DFT results

Sr₂Rh₄CuSb₃ (space group #115), neutral rhodium vacancy (site 3 of 3), 30-atom cell, from the pure elements
functional: HSE06
remark: doubtful: it includes the strain energy of another functional's geometry
formation energy E_f: 0.83 eV

MgScPt₄Si₂ (space group #38), neutral scandium on the platinum site (site 1 of 2), 24-atom cell, from the pure elements
functional: TM
remark: doubtful: it includes the strain energy of another functional's geometry
formation energy E_f: 1.04 eV

Hf6VSb2 (space group P31m), neutral Hf vacancy (14-fold site), 27-atom cell, from the pure elements
functional: vdW-DF2
remark: doubtful: it includes the strain energy of another functional's geometry
formation energy E_f: 0.05 eV

Ca₂Pt₃AlGe₄ (space group #115), neutral hydrogen interstitial, 30-atom cell, from the pure elements
functional: MACE-MPA-0 (machine-learned potential)
formation energy E_f: 0.39 eV

Zr5SnSb2 (space group C2/c), neutral H interstitial, 32-atom cell, from the pure elements
functional: HSE06
remark: doubtful: it includes the strain energy of another functional's geometry
formation energy E_f: -0.12 eV

BaMg₄Ge₂Si (space group #123), neutral silicon vacancy, 32-atom cell, from the pure elements
functional: HSE06
remark: doubtful: it includes the strain energy of another functional's geometry
formation energy E_f: 2.03 eV

InGa₃NAs₃ (space group #6), neutral arsenic vacancy (next to 2 Ga and 2 In), 32-atom cell, from the pure elements
functional: r²SCAN
formation energy E_f: 1.64 eV

MgZrRuRh (space group P4mm), neutral Zr-on-Rh antisite, 32-atom cell, from the pure elements
functional: SevenNet-0 (machine-learned potential)
formation energy E_f: 2.33 eV

NbGaF₆ (space group #149), neutral native gallium interstitial, 24-atom cell, from the pure elements
functional: r²SCAN
remark: doubtful: it includes the strain energy of another functional's geometry
formation energy E_f: 0.98 eV

Ti₄AuSiN₂ (space group #187), neutral native gold interstitial, 32-atom cell, from the pure elements
functional: r²SCAN
formation energy E_f: 1.82 eV

BeB2C2 (space group Pmmn), neutral C vacancy (site 2 of 3), 40-atom cell, from the pure elements
functional: SCAN+rVV10
remark: doubtful: it includes the strain energy of another functional's geometry
formation energy E_f: 4.99 eV

Ba3CaMg2 (space group P4/mmm), neutral Ba vacancy (8-fold site), 24-atom cell, from the pure elements
functional: vdW-DF-C09
remark: doubtful: it includes the strain energy of another functional's geometry
formation energy E_f: 2.85 eV

AlB₃N₃As (space group #6), neutral nitrogen vacancy (site 2 of 3), 32-atom cell, from the pure elements
functional: HSE06
remark: doubtful: it includes the strain energy of another functional's geometry
formation energy E_f: 3.35 eV

potassium dichloroiodate(I) (space group #15), neutral native potassium interstitial, 32-atom cell, from the pure elements
functional: PBEsol
formation energy E_f: -1.67 eV

ordered Mg₀.₁₂₅Cd₀.₈₇₅Te (space group #42), neutral tellurium vacancy (site 1 of 4), 32-atom cell, from the pure elements
functional: LDA
remark: doubtful: it includes the strain energy of another functional's geometry
formation energy E_f: 3.02 eV

Ti₆Cr₂C₃N₅ (space group #1), neutral titanium vacancy (site 1 of 6), 32-atom cell, from the pure elements
functional: LDA
remark: doubtful: it includes the strain energy of another functional's geometry
formation energy E_f: 6.60 eV

ordered Cd₀.₈₇₅Hg₀.₁₂₅S₀.₈₇₅Se₀.₁₂₅ (space group #8), neutral sulfur vacancy (site 4 of 5), 32-atom cell, from the pure elements
functional: r2SCAN+D3(BJ)-ATM
formation energy E_f: 3.08 eV

CdSn4Te5 (space group I4/mmm), neutral Te vacancy (next to 1 Cd and 5 Sn), 50-atom cell, from the pure elements
functional: r2SCAN+SOC
remark: doubtful: it includes the strain energy of another functional's geometry
formation energy E_f: 2.18 eV

Pb₇Se₆Te (space group #166), neutral lead vacancy (site 3 of 4), 42-atom cell, from the pure elements
functional: PBEsol
formation energy E_f: 2.15 eV

ScNi6P4 (space group P-6m2), neutral C interstitial, 33-atom cell, from the pure elements
functional: MACE-MPA-0 (machine-learned potential)
formation energy E_f: 2.65 eV

Sc3AlO (space group Pm-3m), neutral B interstitial, 40-atom cell, from the pure elements
functional: PET-OMat-S (machine-learned potential)
formation energy E_f: 0.50 eV

Ti₄As₃ (space group #220), neutral arsenic on the titanium site, 28-atom cell, As-rich
functional: rMS-RPBEl
remark: doubtful: it includes the strain energy of another functional's geometry
formation energy E_f: 0.70 eV

Ba₃Sc₂Sb₄ (space group #12), neutral barium vacancy (12-fold site), 36-atom cell, from the pure elements
functional: PBEsol
formation energy E_f: 2.89 eV

Sc₂GeN (space group #166), neutral scandium vacancy, 28-atom cell, from the pure elements
functional: PBEsol
formation energy E_f: 3.88 eV